First-principles data

* α-cristobalite SiO$_{2}$(101) surface with 2.4 OSi(CH3)3 and 2.4 OH groups per nm², P atom (in a molecule with no bond to the surface; bonded to 3 O and C) of intact adsorbed BuPO3H2, adsorbate coverage of 0.61 per nm²: r²SCAN+rVV10 (remark: one of several forms of this termination) P-O bond length (min) 1.49 Å, distance from P to its farthest bonded O neighbor 1.58 Å, d(P–C) 1.79 Å, Δz above the uppermost heavy atom of the adsorbate-free surface -0.9 Å
* bare m-HfO$_{2}$($\bar{1}$11), band of the umbrella of CH3 bonded to Si (2 modes per cell) at the reacting site after the step SiMe2(NMe2)2 → SiMe2(NMe2)* + NMe2*, in-plane cell area of 1.3 nm²: r²SCAN+rVV10 (remark: such values missed their lab check in r2SCAN+rVV10; the product may have lower forms) intensity-weighted centroid of the harmonic frequencies 1274 cm^-1, harmonic band position after H → D exchange 1015 cm^-1